Na3BiSe3 (P213); DFT (PBE); unit-cell edge length a: 9.040 Å; theoretical density: 4.629 g/cm3; average nearest-neighbor distance: 2.866 Å; shortest Se–X distance (X in the first shell): 2.730 Å; longest Se–neighbour distance in the first coordination sphere: 2.730 Å
tantala (Ta2O5) (Cmmm, No. 65), biaxial ε∥ = +1.5%, (001) plane; DFT (PBE); unit-cell edge length a: 3.929 Å; b lattice parameter: 13.35 Å; c-axis lattice parameter: 3.885 Å; theoretical density: 7.205 g/cm3; average nearest-neighbor distance: 1.968 Å; shortest O–X distance (X in the first shell): 1.940 Å; vs experiment: unstrained Ta2O5 (phase not stated): density = 8.2 g/cm³ (printed as specific gravity)
GaGe2SbTe5 (P3m1, No. 156), biaxial ε∥ = +1.5%, (0001) plane; rVV10; unit-cell edge length a: 4.340 Å; c-axis lattice parameter: 16.73 Å; theoretical density: 5.930 g/cm3; average nearest-neighbor distance: 2.986 Å; shortest Ge–X distance (X in the first shell): 2.984 Å; longest Ge–neighbour distance in the first coordination sphere: 3.093 Å
SnGeTe2 (Cm, No. 8); DFT (PBEsol); unit-cell edge length a: 7.528 Å; b lattice parameter: 4.300 Å; c-axis lattice parameter: 7.484 Å; theoretical density: 6.485 g/cm3; average nearest-neighbor distance: 2.919 Å; conventional unit-cell parameter β: 109.3 degrees